First-principles data

compound	space group	system	functional	remark	result
TiPt2S2Se4	P-3m1	+1% equibiaxial strain in (0001)	LAK	-	density of electronic states g(E) within roughly 0.2 eV on either side of the Fermi level 0.284 states/eV per atom
C7H9N	C2/c	-	r2SCAN+D3(BJ)	-	computed electronic band gap 3.87 eV
SrPtPb	P213	-	BEEF-vdW	-	density of electronic states g(E) within roughly 0.4 eV on either side of the Fermi level 0.595 states/eV per atom
InGa3P2Sb2	I-4m2	-	SCAN	doubtful: it includes the strain energy of another functional's geometry	relative energy E_rel (reference: Cmm2 ordering) 11.93 meV atom⁻¹
Mg3TiRh4	P4/mmm	-	HSE06	-	density of electronic states g(E) within roughly 0.2 eV on either side of the Fermi level 0.267 states/eV per atom
MoAlOF2	P4/mmm	constrained to the MoInOF2 lattice	MS0	doubtful	largest local magnetic moment (spin contribution) 0.957 μB
LiNbO3-type zinc tin trioxide	R3c	+0.75% equibiaxial strain in (11-20)	PBEsol	-	hole effective mass (harmonic mean over directions) 2.201 m0; strain energy E_s 0.959 meV atom⁻¹; mean biaxial stress (tension positive) 2.063 GPa
NbSe2 (niobium(IV) selenide)	P63mc	uniaxial [11-20] strain of -0.5%	r2SCAN+D3(BJ)	-	density of electronic states g(E) within roughly 0.4 eV on either side of the Fermi level 0.719 states/eV per atom; strain energy E_s 0.264 meV atom⁻¹; σ (uniaxial, tension positive) -0.664 GPa